First-principles data

r2SCAN + spin-orbit coupling run on MgCdSn₂P₄ (I4̄), electron transport finished: largest ratio of power factor to scattering time at 300 K with a thermopower of at least 100 μV/K in magnitude = 1.4 ×10¹⁰ W/(m K² s)
HSE06 + spin-orbit coupling run on Cu₂ZnSiSe₂S₂ (C2), electron transport finished: peak relaxation-time-normalized power factor at 300 K = 4.3 ×10¹⁰ W/(m K² s), peak relaxation-time-normalized power factor at 600 K = 16 ×10¹⁰ W/(m K² s), peak relaxation-time-normalized power factor at 900 K = 35 ×10¹⁰ W/(m K² s)
HSE06 + spin-orbit coupling run on SnIrS (P2₁/c), electron transport finished: peak relaxation-time-normalized power factor at 300 K = 9.1 ×10¹⁰ W/(m K² s), peak relaxation-time-normalized power factor at 600 K = 26 ×10¹⁰ W/(m K² s), peak relaxation-time-normalized power factor at 900 K = 46 ×10¹⁰ W/(m K² s)
HSE06 + spin-orbit coupling run on KBN2H6 (P21), holes (remark: The holes are so heavy that they may hop rather than move in bands, which the calculation assumes) finished: peak relaxation-time-normalized power factor at 300 K = 14 ×10¹⁰ W/(m K² s), peak relaxation-time-normalized power factor at 600 K = 22 ×10¹⁰ W/(m K² s), peak relaxation-time-normalized power factor at 900 K = 25 ×10¹⁰ W/(m K² s)
HSE06 + spin-orbit coupling run on CuInSiTe₄ (I4̄), electron transport finished: peak relaxation-time-normalized power factor at 300 K = 12 ×10¹⁰ W/(m K² s), peak relaxation-time-normalized power factor at 600 K = 35 ×10¹⁰ W/(m K² s), peak relaxation-time-normalized power factor at 900 K = 60 ×10¹⁰ W/(m K² s)
r2SCAN + spin-orbit coupling run on Ga₄SnS₇ (Pc), p-type carriers finished: peak relaxation-time-normalized power factor at 300 K = 6.4 ×10¹⁰ W/(m K² s), peak relaxation-time-normalized power factor at 600 K = 12 ×10¹⁰ W/(m K² s), peak relaxation-time-normalized power factor at 900 K = 13 ×10¹⁰ W/(m K² s)
r2SCAN + spin-orbit coupling run on Ca₂PtSnO₆ (P2₁/c), p-type carriers finished: largest ratio of power factor to scattering time at 300 K with a thermopower of at least 100 μV/K in magnitude = 6.4 ×10¹⁰ W/(m K² s)
HSE06 + spin-orbit coupling run on InPSe₃S (P1), p-type carriers finished: peak relaxation-time-normalized power factor at 300 K = 14 ×10¹⁰ W/(m K² s), peak relaxation-time-normalized power factor at 600 K = 30 ×10¹⁰ W/(m K² s), peak relaxation-time-normalized power factor at 900 K = 38 ×10¹⁰ W/(m K² s)
HSE06 + spin-orbit coupling run on wurtzite zinc monoselenide, p-type carriers finished: peak relaxation-time-normalized power factor at 300 K = 5.6 ×10¹⁰ W/(m K² s), peak relaxation-time-normalized power factor at 600 K = 16 ×10¹⁰ W/(m K² s), peak relaxation-time-normalized power factor at 900 K = 34 ×10¹⁰ W/(m K² s)
HSE06 + spin-orbit coupling run on MgZn2-type HfAl₂, electron transport finished: peak relaxation-time-normalized power factor at 300 K = 6.2 ×10¹⁰ W/(m K² s), peak relaxation-time-normalized power factor at 600 K = 13 ×10¹⁰ W/(m K² s), peak relaxation-time-normalized power factor at 900 K = 14 ×10¹⁰ W/(m K² s)
r2SCAN + spin-orbit coupling run on Mg₂ZnSe₂S (Cmc2₁), electron transport finished: peak relaxation-time-normalized power factor at 300 K = 1.9 ×10¹⁰ W/(m K² s), peak relaxation-time-normalized power factor at 600 K = 5.2 ×10¹⁰ W/(m K² s), peak relaxation-time-normalized power factor at 900 K = 9.3 ×10¹⁰ W/(m K² s)
HSE06 + spin-orbit coupling run on CuAuAl2O4 (P-6m2), electrons finished: peak relaxation-time-normalized power factor at 300 K = 5.0 ×10¹⁰ W/(m K² s), peak relaxation-time-normalized power factor at 600 K = 19 ×10¹⁰ W/(m K² s), peak relaxation-time-normalized power factor at 900 K = 35 ×10¹⁰ W/(m K² s)